Computed values

Calculations on Cu3PTe4 in I-42m with PET-MAD-S 1.6 (machine-learned potential) yield an elastic modulus C44 of 31.84 GPa, a Hill-averaged Poisson ratio of 0.325, a longitudinal wave velocity of the polycrystalline aggregate of 3.829 km/s, an aggregate shear-wave velocity VS of 1.951 km/s and a θD from the mean sound velocity of 220.8 K.
With r2SCAN+D3(BJ), we obtain for Mo2VReS8 in Imm2 (under biaxial strain of +1.2% in the (010) plane) a first-shell Re bond distance (max.) of 2.383 Å and a lattice strain Δd/d0 of the (010) planes of -0.458 %.
Calculations on V3Rh3Co2 in Immm with PBEsol+DMFT yield a largest lasting magnetic moment of any d shell in the paramagnetic regime of 0.654 μ_B, a largest instantaneous d-electron local moment of 1.944 μ_B and a quasiparticle mass renormalisation of 1.485.
Calculations on YSc3BN5 in Imm2 with AM05 yield a calculated Eg^dir of 0.316 eV.